- As2 Rh1 Ru1 Sr1 [I4̄m2]: PBEsol mean density of states in a window of roughly ±0.2 eV centred on EF 0.390 states/eV per atom, Hill-averaged shear modulus GH 41.50 GPa, polycrystalline Young's modulus (Hill) 107.6 GPa, single-crystal elastic constant C11 193.1 GPa, single-crystal elastic constant C12 81.84 GPa, single-crystal elastic constant C13 56.65 GPa
- Ag1 Cs4 Cu3 Po4 [I4̄2m]: PET-MAD-S 1.6 (machine-learned potential) average volume per atom 35.1 Å^3/atom
- Au2 Rb2 Se4 Th1 [C2/m]: r2SCAN+SOC (remark: doubtful: it includes the strain energy of another functional's geometry) formation enthalpy -1.21 eV atom⁻¹
- ZrAu2Al [P63/mmc]: r2SCAN+SOC formation enthalpy -0.64 eV atom⁻¹